First-principles data

| formula | symmetry | method | heat of formation [eV atom⁻¹] |
|---|---|---|---|
| Hf2TaS5Se | Cm, No. 8 | PBE+D3(BJ) | -1.42 |